Computed values

compound  symmetry  functional  remark  maximum zone-center phonon frequency (no LO-TO splitting) [cm^-1]
Al₃Sb₂As  #156  SevenNet-0 (machine-learned potential)  without LO-TO splitting  311